Simulation summary

Crystal & Method & Remark & Activation barrier from the adsorbed reactant [eV] \\
\hline
loss of one Br atom from adsorbed SiBr3 to the surface, forming SiBr2* and Br*, on Si-terminated MoSi2(112) in the tetragonal phase & r2SCAN+rVV10//rev-vdW-DF2 & the same calculation in rev-vdW-DF2 missed its lab check; the saddle has no imaginary mode on a rigid slab; the saddle is mainly another motion than the bond's breaking & 0.17 \\